amorphous InGaZnO₄ with a low mass density of 4.75 g cm⁻³, Zn atom (bonded to 4 O; 2.66 Å from the defect) at interstitial H (charge +1; as a hydroxyl; nearest metals Ga at 2.4 Å, Ga at 2.6 Å, Zn at 2.7 Å, Zn at 2.9 Å and In at 3.2 Å) / r2SCAN (remark: such values missed their lab check; a learned potential made the glass) / nuclear quadrupole coupling constant C_Q of ⁶⁷Zn 31.5 MHz / quadrupolar asymmetry 0.20